First-principles data

Compound, Case, Theory, Remark, Result
amorphous SiO2 network, "one HF molecule, at one cell's bottleneck, in a ring of 10 Si and 10 O atoms, centred 2.34 Å from the nearest atom of the undisturbed glass, closest contact H to O 1.68 Å, at the transition state", r2SCAN+rVV10, a learned potential made the glass, Bader charge of the molecule -0.05 e; bond length in the molecule 0.947 Å; largest displacement of an atom of the glass 0.39 Å; strain energy of the glass 0.18 eV
borophosphosilicate glass (BPSG) with 3 B and 2 P atoms per 14 Si atoms (Si28B6P4O75 cell), "one HF molecule, at one cell's bottleneck, in a ring of 5 Si, 1 B, 1 P and 7 O atoms, centred 2.23 Å from the nearest atom of the undisturbed glass, closest contact H to O 1.66 Å, at the transition state", r2SCAN+rVV10, "the glass is a bond-switching model; for the intact gas, which may also react with the glass", Bader charge of the molecule -0.04 e; bond length in the molecule 0.953 Å; largest displacement of an atom of the glass 0.41 Å; strain energy of the glass 0.26 eV
organosilicate glass (SiCOH) with CH2 as a quarter of its bridges (modelled as Si32C16O48H32), "one H2 molecule, at one cell's lowest site, centred 2.55 Å from the nearest atom of the undisturbed glass, closest contact H to H 2.56 Å, at rest", r2SCAN+rVV10, the glass is a bond-switching model, Bader charge of the molecule 0.00 e; bond length in the molecule 0.746 Å; largest displacement of an atom of the glass 0.06 Å; strain energy of the glass 0.00 eV
methylated silica glass (SiCOH) with three Si atoms for every two methyl groups (simulation cell Si27C18O45H54), "one Cl2 molecule, at one cell's lowest site, centred 2.81 Å from the nearest atom of the undisturbed glass, closest contact Cl to O 2.67 Å, at rest", r2SCAN+rVV10, "the glass is a bond-switching model; for the intact gas, which may also react with the glass", Bader charge of the molecule -0.03 e; bond length in the molecule 1.995 Å; largest displacement of an atom of the glass 0.30 Å; strain energy of the glass 0.04 eV
organosilicate glass (SiCOH) with one methyl group to each Si (modelled as Si22C22O33H66), "one H2O molecule, at one cell's lowest site, centred 2.72 Å from the nearest atom of the undisturbed glass, closest contact H to O 2.14 Å, at rest", r2SCAN+rVV10, the glass is a bond-switching model, Bader charge of the molecule -0.02 e; longest bond length in the molecule 0.972 Å; largest displacement of an atom of the glass 0.26 Å; strain energy of the glass 0.04 eV
amorphous SiOCN with 11% H (modelled as Si40O40N18C10H14), "one HCl molecule, at one cell's lowest site, centred 3.17 Å from the nearest atom of the undisturbed glass, closest contact H to N 1.87 Å, at rest", r2SCAN+rVV10, "the glass is a bond-switching model; for the intact gas, which may also react with the glass", Bader charge of the molecule -0.05 e; bond length in the molecule 1.324 Å; largest displacement of an atom of the glass 0.42 Å; strain energy of the glass 0.04 eV
hydrogenated amorphous silicon carbon nitride (SiCN:H) with 39 at.% H (model composition Si36N22C28H54), "one CO2 molecule, at one cell's bottleneck, centred 1.96 Å from the nearest atom of the undisturbed glass, closest contact C to H 2.12 Å, at the transition state", r2SCAN+rVV10, "the glass is a bond-switching model; for the intact gas, which may also react with the glass", Bader charge of the molecule -0.05 e; longest bond length in the molecule 1.168 Å; largest displacement of an atom of the glass 0.61 Å; strain energy of the glass 0.26 eV
"phosphosilicate glass (P/Si molar ratio 0.125, simulated as Si32P4O74)", "one triplet O2 molecule, at one cell's lowest site, centred 2.73 Å from the nearest atom of the undisturbed glass, closest contact O to O 2.78 Å, at rest", r2SCAN+rVV10, the glass is a bond-switching model; the search can miss sites where the gas takes an electron or reacts, Bader charge of the molecule -0.02 e; share of the free molecule's spin that stays on it 0.99; bond length in the molecule 1.222 Å; largest displacement of an atom of the glass 0.09 Å; strain energy of the glass 0.01 eV